MgScAu2 in Fm-3m / r2SCAN+SOC / calculated E_gap 0.00 eV
Mg6AuBi2 in P-62m, neutral Mg_Bi center, 27-atom cell, from the pure elements / HSE06 (remark: doubtful: it includes the strain energy of another functional's geometry) / defect formation enthalpy ΔHf 1.75 eV
rubidium(I) oxide(11-20) in R-3m, 6.3 Å film / AM05 (remark: doubtful: the cells may differ in a second way, such as a distortion that only some of them made, so their differences needn't come from the stated change) / ionisation energy 1.16 eV
EuCa2Pb4 in Immm / PBEsol / electronic density of states near the Fermi level (within about 0.4 eV) 1.208 states/eV per atom / spin polarization P close to the Fermi level 58.47 % / highest spin magnetic moment among all atomic sites 6.934 Bohr magnetons
Hf3GaN in Cmcm / HSE06 (remark: doubtful: it includes the strain energy of another functional's geometry) / formation enthalpy -1.08 eV per atom
Be2Zn2CdSSe4 in Imm2 / HSE06 / formation enthalpy -0.85 eV per atom
Rb2NaMnF6 in I4/mmm, Co_Mn center, 1 in 4 / r2SCAN / cell parameter a 5.894 Å / unit-cell edge length c 8.595 Å / average distance from the dopant site to its 4 nearest neighbors 1.938 Å / change in cell volume per atom -0.564 %
fluorite protactinium(IV) oxide(111), 12.5 Å film / r2SCAN / average distance from each atom to its closest neighbor 2.328 Å / separation of the film's two opposite outermost atomic planes 10.96 Å / minimum nearest-neighbour distance 2.279 Å
rubidium trichlorostannate(010) in Amm2, 11.4 Å film / rev-vdW-DF2 (remark: doubtful: the cells may differ in a second way, such as a distortion that only some of them made, so their differences needn't come from the stated change) / EA 3.17 eV
CsKPdH4(100) in I-4m2, 12.1 Å film / PBEsol / EA 1.88 eV
Sn4Ge4Se7S in P1 / r2SCAN+rVV10 / CBM effective mass 0.30 mₑ
WMo3Se6Te2 in P-6m2 / DD-RSH-CAM / calculated largest energy gap near the Fermi level 1.008 eV / calculated energy separation between the highest filled and lowest empty states 1.008 eV
monoclinic indium orthovanadate in C2/m, C_O center (site 4 of 5), 1 in 16 / HSE06 / cell parameter a 10.42 Å / length of lattice vector b 9.421 Å / unit-cell edge length c 7.064 Å / mean dopant–nearest-neighbour distance 1.853 Å / change in cell volume per atom 1.364 %
FePd2O6, neutral Pd-on-Fe antisite in a sheet, 36-atom cell / r2SCAN / thickness excluding van der Waals radii 1.974 Å / avg. 1NN radial relaxation around the defect (+ outward, − inward) 0.056 Å
V4CrMn in P4/mmm, neutral Cr_V center (next to 4 Cr, 1 Mn and 9 V), 24-atom cell / r2SCAN+rVV10 / electronic density of states near the Fermi level (within about 0.4 eV) 0.799 states/eV per atom
NbIr in P4/mmm, (101) surface, 11.4 Å film / r2SCAN (remark: doubtful: the cells may differ in a second way, such as a distortion that only some of them made, so their differences needn't come from the stated change) / work function Φ 4.24 eV
TiNbSe in P4/nmm, P_Se center, 1 in 8 / GFN1-xTB (tight binding) / electronic density of states near the Fermi level (within about 0.4 eV) 2.524 states/eV per atom
Ir2Pt(001) in Cmcm, 9.6 Å film / r2SCAN+rVV10 / electronic density of states near the Fermi level (within about 0.2 eV) 1.294 states/eV per atom
WRh3 in P63/mmc / rMS-RPBEl / electronic density of states near the Fermi level (within about 0.4 eV) 0.688 states/eV per atom
Pd8Ag, (100) film, about 8 Å thick ({110} on the underlying cubic axes), with Au for the outermost Pd / PBEsol / work function Φ 5.23 eV
BaSrHfNbO6 in F-43m, N_O center, 1 in 24 / r2SCAN / cell parameter a 8.222 Å / average distance from the dopant site to its 2 nearest neighbors 2.004 Å / change in cell volume per atom 0.180 %
Lu2ZrO5(010) in Cmcm, 10.9 Å film / rev-vdW-DF2 / EA 3.64 eV
MgCd3S2Se2 in R3m / HSE06 / cell parameter a 4.213 Å / unit-cell edge length c 41.40 Å / crystallographic density Dx 4.569 g/cm^3 / average distance from each atom to its closest neighbor 2.566 Å / minimum nearest-neighbour distance 2.524 Å
Fe2Si3 in P-3m1 / PBEsol / electronic density of states near the Fermi level (within about 0.4 eV) 0.623 states/eV per atom